* AuV₄GeC₂ in P6̄m2, No. 187: DFT (r2SCAN) atomic volume 12.1 Å³/atom